crystal & space group & system & method & remark & result \\
\hline
hexagonal La2O3 & P-3m1 & Ag on La's site & DD-RSH-CAM & - & minimum Ag–O interatomic distance in charge state +2 1.97 Å; distance of the Ag atom from the lattice site, charge +2 1.01 Å; minimum Ag–O interatomic distance in charge state +1 2.10 Å; distance of the Ag atom from the lattice site, charge +1 0.88 Å; minimum Ag–O interatomic distance in charge state -2 2.34 Å; distance of the Ag atom from the lattice site, charge -2 0.28 Å \\
gaseous As(OEt)3 & - & name: triethoxyarsine & r²SCAN-D4//ωB97X-D3(BJ) & not checked against measurements; the ion is at best metastable & adiabatic EA -0.08 eV; first VDE of the corresponding monoanion 1.76 eV \\
the reaction CH3OH* → CH2OH* + H* on Ru(0001) precovered with 1.3 (EtCp) per nm² & - & 1.59 nm² cell & harmonic transition-state theory on RPBE//rev-vdW-DF2 & any barrier to entering the layer is left out & log10 of the probability of reaction per impinging gas molecule at 300 °C, provided the layer does not block it -12.3 \\
an extra Ga atom in amorphous Si3N4 & - & charge +1, Fermi level at mid-gap, mean over cells' lowest sites & DD-PBE0 on r²SCAN geometries & not checked against measurements; a learned potential made the glass; the guest binds to a flaw of the glass in some cells; the glass settled further in some cells & insertion energy relative to an isolated Ga atom -1.72 eV \\
amorphous In-Ga-Zn-O (In:Ga:Zn = 2:1:1) & - & O atom (bonded to 3 In and 1 Zn; to 2 In and 1 Zn without the defect; 2.76 Å from the defect) at an O vacancy (charge 0; the missing O was bonded to 2 In and 2 Zn; nearest metals In at 1.3 Å, In at 1.8 Å, Zn at 2.3 Å, Zn at 2.7 Å and Ga at 3.5 Å) & DFT-r2SCAN & such values missed their lab check; a learned potential made the glass; includes a lasting rearrangement of the glass & ¹⁷O C_Q -1.58 MHz; quadrupole asymmetry parameter η 0.80 \\
bare molybdenum(110) & - & reaction SiMe3(NHSiMe3) → hmds* + H* (by N-H scission; SiMe3(NHSiMe3) = hexamethyldisilazane), 1.12 nm² cell, gas at 10 Pa & transition-state theory on optB88-vdW//r²SCAN+rVV10 & r2SCAN+rVV10 missed its lab check on sticking probabilities; with estimated vibrations & log k (base 10, k in s⁻¹) for the surface reaction from the adsorbed state at 250 °C 6.7 \\
amorphous ternary oxide containing gallium and zinc in a mole ratio of 5 to 1 & - & H atom (no metal; nearest O at 2.62 and 2.70 Å; H at 0.746 Å) at an O vacancy holding two H (charge +1; as H2; the missing O was bonded to 3 Ga; nearest metals Ga at 1.7 Å, Ga at 2.6 Å, Ga at 2.8 Å, Ga at 2.9 Å and Ga at 3.4 Å) & DFT-r2SCAN & a learned potential made the glass; this form is never the stable one in HSE06 & integrated s spin density within the atom's PAW sphere 0.003 electrons \\
bare (100) face of TiN & - & C atom (bonded to 2 H, C and Ga, and to Ti of the surface; one of 2 alike) of intact adsorbed GaEt3, coverage 0.86 per nm² & RPBE ΔSCF on r²SCAN+rVV10 geometries & its lab check passed, but had no case like this; the hole is probably overscreened in this small cell & E_B(C 1s) (E_F = 0, calibrated to one experimental line) 284.64 eV \\
gas-phase ion-pair formation e⁻ + EtOH → CH3CHOH⁺ + H⁻ + e⁻ & - & parent molecule: ethanol & CCSD(T)//ωB97X-D3(BJ) & not checked against measurements & reaction threshold energy from thermochemistry at 0 K 10.02 eV \\
•N≡Si2Ga center near the Si3N4 interface with polar GaN surfaces & - & 1.5 Å into the amorphous Si3N4 from interface 1, the Ga face, (0001), of GaN against Si3N4, total charge 0, reaction: N• + H2 → N-H + H & RPBE & one path at one site in one model; the released atom ends up bonded, not free; not checked against measurements & reverse activation energy 1.80 eV \\
rock salt MgO & - & vacant O site, charge +2, atom: Mg with 5 O at 1.95 to 2.07 Å, 2.3 Å from the defect & DFT-r2SCAN & - & ground-state Bader charge of Mg 1.65 e; shift in the QTAIM atomic charge of Mg from its value in the defect-free crystal -0.02 e \\
gas-phase dissociative electron attachment e⁻ + P(OEt) → P + OEt⁻ & - & - & CCSD(T)//ωB97X-D3(BJ) & not checked against measurements & reaction threshold energy from thermochemistry at 0 K 1.55 eV \\